Calculated properties

Calculations on triclinic Ta2Tl4S11(010) (P-1, #2) (top layer S, then Tl (out of TlS), S, S, S (out of TlS), Ta and S) with r2SCAN+rVV10 yield a γ_surf of 0.29 J/m².
With r2SCAN with HSE06 band edges, we obtain for the Ta_Li defect in beta-lithium orthotantalate (C2/c, #15) (on the 8f position with (x, y, z) = (0.04, 0.1, 0.13)) (remark: further charges may be stable) an E(0/-1) - E_VBM of 5.05 eV, an E_CBM - E(0/-1) of 1.17 eV, an E(-1/-2) - E_VBM of 5.54 eV, an E_CBM - E(-1/-2) of 0.67 eV, an E(-2/-3) - E_VBM of 5.67 eV and an E_CBM - E(-2/-3) of 0.55 eV.
With r²SCAN, we obtain for tetragonal Au2Sc(001) (I4/mmm, #139) (top layer Au, then Sc) a mean of the two principal surface stresses (tension positive) of 1.9 N/m.
Calculations on Al vacancy in AgAlTe2 (I-42d) with r2SCAN+rVV10 with HSE06 band edges yield a number of unpaired electrons in the 0 charge state of 1, a number of unpaired electrons in the -1 charge state of 2, a number of unpaired electrons in the -2 charge state of 1 and a number of unpaired electrons in the -3 charge state of 0.00.
Calculations on orthorhombic PaCl3 (Cmcm, #63) with r2SCAN+rVV10 yield an exfoliation energy (E_exf) of 7.6 meV Å⁻², an E_exf per atom of 31 meV atom⁻¹ and an E_exf (lower-energy stacking) of 16.7 meV Å⁻².
Calculations on the Ga_Al defect in orthorhombic AlGa2N3 (Imm2, #44) (in the growth environment that most promotes this defect) with r2SCAN with HSE06 band edges yield a formation energy (EF = Eg/2) of 0.07 eV.
Calculations on the O_i defect in tetragonal ordered Zr0.75Ti0.25O2 (I-42m, #121) with HSE06 yield an E(0/-2) - E_VBM of 2.54 eV and an E_CBM - E(0/-2) of 2.59 eV.
With r2SCAN with HSE06 band edges, we obtain for the V_Mg defect in monoclinic Mg2Ge3O8 (C2/m, #12) (in the growth environment that most promotes this defect) a formation energy (EF = Eg/2) of 2.96 eV.